r2SCAN meta-GGA gives CeRhSb (space group F-43m, #216) a nearest neighbours (Ce–Rh) of 2.85 Å and a nearest neighbours (Rh–Sb) of 2.85 Å. r2SCAN meta-GGA gives Mg6AuZn (space group I4/mmm, #139) a density of 4.26 g/cm³. r2SCAN meta-GGA gives YPt6Sb (space group P4/mmm) a wavelength (dip in reflectance) of 690 nm and a reflectance (dip in reflectance) of 53 %. r2SCAN meta-GGA gives IrPtGe2 (space group P21/m) an electrons per atom (filled shells, Ir 5d) of 8.1, a band centre from the Fermi level (filled shells, Ir 5d) of -3.29 eV, an electrons per atom (filled shells, Pt 5d) of 8.9, a band centre from the Fermi level (filled shells, Pt 5d) of -4.16 eV, an electrons per atom (filled shells, Ge 4s) of 1.4 and a band centre from the Fermi level (filled shells, Ge 4s) of -9.49 eV. r2SCAN meta-GGA gives Hf2ZrFeCu2Al3 (space group Amm2, #38) a states at the Fermi level per eV per atom of its element (Hf 5d) of 1.04, a states at the Fermi level per eV per atom of its element (Zr 4d) of 1.01, a states at the Fermi level per eV per atom of its element (Fe 3d) of 1.15, a states at the Fermi level per eV per atom of its element (Cu 3d) of 0.18 and a states at the Fermi level per eV per atom of its element (Al 3p) of 0.36. HSE06 hybrid DFT predicts that Cu5(SeO3)4Cl2 (space group P21/c, #14) has a sizes of the largest moments within atomic spheres (Cu) of 0.77 μB, a sizes of the largest moments within atomic spheres (Cl) of 0.11 μB and a sizes of the largest moments within atomic spheres (O) of 0.10 μB. r2SCAN meta-GGA gives Ta5Ru3 (space group Cmmm, #65) a unscreened plasma energy of free electrons of 3.90 eV, a least unscreened plasma energy over polarisations of 3.29 eV, a lowest plasmon of 16.14 eV, a sunlight absorbed by an opaque piece of 38 %, a daylight through a 10 nm film of 12 % and a width of hyperbolic range of 0.00 eV. r2SCAN+rVV10 gives K2CeThTe4 (space group P2/m) a net moment of 0.0 μB per atom.